First-principles data

Formula; Symmetry; System; Theory; Remark; Result
GaAl3As3Sb; R3m; -; GFN1-xTB (tight binding); without LO-TO splitting; ω_max(Γ) 396 cm⁻¹
Ba2HgIn2O6; R-3m; -; DFT (PBEsol); doubtful; m_h* (harmonic average over directions) 1.219 m_0
MgZn2O3; Cm; -; DFT (PBEsol); doubtful; m_h* (harmonic average over directions) 0.749 m_0
HfZrS4; R-3m; -; DFT (r2SCAN); -; mean atomic volume 19.4 Å³/atom
VSi; Pnma; -; DFT (r2SCAN); -; enthalpy of formation -0.42 eV per atom
MgZn2S3; P3m1; +1% equibiaxial strain in (0001); DFT (LDA); -; min. optical phonon freq. at Γ (imag. as negative) 61.99 cm⁻¹
Mg2Cu3O5; Imm2; -; optB88-vdW; -; mean atomic volume 11.9 Å³/atom
NaLaSn2O6; Fm-3m; at 7.5 GPa; DFT (r2SCAN); -; "cell length a 7.951 angstrom; ρ_calc 6.546 g/cm3; mean NN distance 2.152 angstrom; smallest first-neighbour distance of tin 1.988 angstrom; longest center-to-vertex distance in the Sn coordination polyhedron 1.988 angstrom; volume change -3.818 %"